When titanium aluminum silicide (Ti20Al3Si9) (Pm, No. 6) is calculated with r2SCAN, the average Bader volume per Ti atom is 12.0 Å^3, the average Bader volume per Al atom is 20.5 Å^3 and the average Bader volume per Si atom is 22.5 Å^3.
When Cs2HgPdCl6 (I4/mmm) is calculated with r2SCAN+rVV10, the average Bader volume per Cs atom is 37.7 Å^3, the average Bader volume per Hg atom is 20.8 Å^3, the average Bader volume per Pd atom is 16.2 Å^3 and the average Bader volume per Cl atom is 29.4 Å^3.
When the Y-Sc-Mg-In compound YScMgIn (F-43m, No. 216) is calculated with r2SCAN, the average Bader volume per Y atom is 19.7 Å^3, the average Bader volume per Sc atom is 15.8 Å^3, the average Bader volume per Mg atom is 18.1 Å^3 and the average Bader volume per In atom is 44.2 Å^3.
When the Ca-Mg-Ga compound Ca4MgGa3 (P4/mmm, No. 123) is calculated with r2SCAN, the average Bader volume per Ca atom is 15.5 Å^3, the average Bader volume per Mg atom is 27.4 Å^3 and the average Bader volume per Ga atom is 38.2 Å^3.
When Br5 Ge1 Ra5 (C2/m, No. 12) is calculated with r2SCAN+rVV10, the average Bader volume per Ra atom is 36.4 Å^3, the average Bader volume per Ge atom is 55.2 Å^3 and the average Bader volume per Br atom is 46.1 Å^3.
When LaScGe2 (Pnma) is calculated with r2SCAN, the average Bader volume per La atom is 24.0 Å^3, the average Bader volume per Sc atom is 13.8 Å^3 and the average Bader volume per Ge atom is 27.9 Å^3.
We ran r2SCAN on the Y-Mg-Zn compound Y5Mg13Zn5 (Cmcm, No. 63) and found that its average Bader volume per Y atom is 19.7 Å^3, its average Bader volume per Mg atom is 16.0 Å^3 and its average Bader volume per Zn atom is 42.2 Å^3.
We ran r2SCAN+rVV10 on Ca12 N1 P6 (R-3, No. 148) and found that its average Bader volume per Ca atom is 16.3 Å^3, its average Bader volume per P atom is 47.0 Å^3 and its average Bader volume per N atom is 27.7 Å^3.
We ran r2SCAN on the Mn-Cu compound MnCu3 (Pm-3m, No. 221) and found that its average Bader volume per Mn atom is 11.2 Å^3 and its average Bader volume per Cu atom is 12.8 Å^3.
When the Y-Ga-Al compound Y4Ga12Al (Im-3m, No. 229) is calculated with r2SCAN, the average Bader volume per Y atom is 15.9 Å^3, the average Bader volume per Ga atom is 20.7 Å^3 and the average Bader volume per Al atom is 12.5 Å^3.
We ran r2SCAN on the Ag-Zn-Ga compound Ag2Zn2Ga (C2/c, No. 15) and found that its average Bader volume per Ag atom is 17.7 Å^3, its average Bader volume per Zn atom is 13.8 Å^3 and its average Bader volume per Ga atom is 15.7 Å^3.
When rubidium scandium zirconium telluride (Rb2Sc2ZrTe6) (C2/m, No. 12) is calculated with r2SCAN+rVV10, the average Bader volume per Rb atom is 30.1 Å^3, the average Bader volume per Sc atom is 11.8 Å^3, the average Bader volume per Zr atom is 15.1 Å^3 and the average Bader volume per Te atom is 46.5 Å^3.
When Zr2CuGe (P21/m) is calculated with r2SCAN, the average Bader volume per Zr atom is 15.8 Å^3, the average Bader volume per Cu atom is 18.9 Å^3 and the average Bader volume per Ge atom is 22.7 Å^3.
We ran r2SCAN+U+rVV10 on rubidium copper vanadium chloride (Rb2CuVCl6) (P-3m1, No. 164) and found that its average Bader volume per Rb atom is 27.1 Å^3, its average Bader volume per Cu atom is 11.3 Å^3, its average Bader volume per V atom is 9.3 Å^3 and its average Bader volume per Cl atom is 28.1 Å^3.
We ran r2SCAN on barium rhodium nitride (Ba5Rh3N3) (P-62m, No. 189) and found that its average Bader volume per Ba atom is 27.7 Å^3, its average Bader volume per Rh atom is 29.4 Å^3 and its average Bader volume per N atom is 12.9 Å^3.
We ran r2SCAN on Nb4V2Ge3C3 (C2/c) and found that its average Bader volume per Nb atom is 12.8 Å^3, its average Bader volume per V atom is 9.3 Å^3, its average Bader volume per Ge atom is 19.3 Å^3 and its average Bader volume per C atom is 11.4 Å^3.
We ran r2SCAN+rVV10 on yttrium tantalum chloride (YTa6Cl18) (R-3, No. 148) and found that its average Bader volume per Y atom is 14.0 Å^3, its average Bader volume per Ta atom is 13.6 Å^3 and its average Bader volume per Cl atom is 27.3 Å^3.
We ran r2SCAN+U on MgNi4O5(O2)2 (P2/c) and found that its average Bader volume per Mg atom is 5.1 Å^3, its average Bader volume per Ni atom is 10.0 Å^3 and its average Bader volume per O atom is 13.7 Å^3.
When RuSn2 (I4/mcm) is calculated with r2SCAN, the average Bader volume per Ru atom is 18.4 Å^3 and the average Bader volume per Sn atom is 20.1 Å^3.
We ran r2SCAN+rVV10 on lanthanum yttrium phosphide (La5Y3P8) (R-3m, No. 166) and found that its average Bader volume per La atom is 21.8 Å^3, its average Bader volume per Y atom is 15.8 Å^3 and its average Bader volume per P atom is 32.1 Å^3.
When zircon-type SmAsO4 is calculated with r2SCAN, the average Bader volume per Sm atom is 14.6 Å^3, the average Bader volume per As atom is 7.7 Å^3 and the average Bader volume per O atom is 15.2 Å^3.
We ran r2SCAN+rVV10 on tantalum tungsten sulfide (TaWS4) (Cmm2, No. 35) and found that its average Bader volume per Ta atom is 12.0 Å^3, its average Bader volume per W atom is 13.3 Å^3 and its average Bader volume per S atom is 22.1 Å^3.
We ran r2SCAN+rVV10 on C7H5ClO2Os (P21/c, No. 14) and found that its average Bader volume per Os atom is 16.7 Å^3, its average Bader volume per H atom is 5.7 Å^3, its average Bader volume per C atom is 10.6 Å^3, its average Bader volume per O atom is 19.3 Å^3 and its average Bader volume per Cl atom is 32.4 Å^3.
When Ba8GaN2 (C2/m) is calculated with r2SCAN+rVV10, the average Bader volume per Ba atom is 56.2 Å^3, the average Bader volume per Ga atom is 66.7 Å^3 and the average Bader volume per N atom is 25.1 Å^3.
When C3 Ca3 Ir1 N3 (P63/m, No. 176) is calculated with r2SCAN, the average Bader volume per Ca atom is 13.5 Å^3, the average Bader volume per Ir atom is 30.9 Å^3, the average Bader volume per C atom is 10.8 Å^3 and the average Bader volume per N atom is 18.9 Å^3.
We ran r2SCAN on Ba1 O8 Pt1 S2 (C2/m, No. 12) and found that its average Bader volume per Ba atom is 24.6 Å^3, its average Bader volume per Pt atom is 23.3 Å^3, its average Bader volume per S atom is 3.6 Å^3 and its average Bader volume per O atom is 15.7 Å^3.
When As1 B2 Ge1 Ta4 (P-6m2, No. 187) is calculated with r2SCAN, the average Bader volume per Ta atom is 13.4 Å^3, the average Bader volume per Ge atom is 19.8 Å^3, the average Bader volume per B atom is 12.4 Å^3 and the average Bader volume per As atom is 19.6 Å^3.
We ran r2SCAN on Y2ScMgN (P4/mmm) and found that its average Bader volume per Y atom is 20.1 Å^3, its average Bader volume per Sc atom is 17.4 Å^3, its average Bader volume per Mg atom is 33.5 Å^3 and its average Bader volume per N atom is 16.7 Å^3.
When Br3 Cl2 Fr6 (C2/m, No. 12) is calculated with r2SCAN+rVV10, the average Bader volume per Fr atom is 51.6 Å^3, the average Bader volume per Br atom is 49.0 Å^3 and the average Bader volume per Cl atom is 40.9 Å^3.
We ran r2SCAN on platinum gallium boride (Pt9Ga3B4) (P-62c, No. 190) and found that its average Bader volume per Pt atom is 17.4 Å^3, its average Bader volume per Ga atom is 11.3 Å^3 and its average Bader volume per B atom is 6.4 Å^3.
When zirconium cobalt rhodium arsenide (Zr2CoRhAs2) (Pm, No. 6) is calculated with r2SCAN, the average Bader volume per Zr atom is 14.0 Å^3, the average Bader volume per Co atom is 14.3 Å^3, the average Bader volume per Rh atom is 19.3 Å^3 and the average Bader volume per As atom is 21.7 Å^3.
We ran r2SCAN+rVV10 on Cs2Pd2RhS4 (Fmmm) and found that its average Bader volume per Cs atom is 35.4 Å^3, its average Bader volume per Pd atom is 18.8 Å^3, its average Bader volume per Rh atom is 18.9 Å^3 and its average Bader volume per S atom is 26.1 Å^3.